[DFT-LDA] CdCsAs (space group P4/nmm, No. 129): calculated band gap = 0.17 eV